Calculated properties

r²SCAN gives the antimony–vacancy pair (E center) (Sb_Ge–Vac_Ge) in alpha-germanium (at the measured lattice, charge -3, atom: Ge with 3 Ge at 2.45 to 2.46 Å and 1 Sb at 2.66 Å, 2.7 Å from the defect) a ground-state Bader charge of Ge of -0.06 e and a change in Ge Bader charge relative to the perfect crystal of -0.06 e.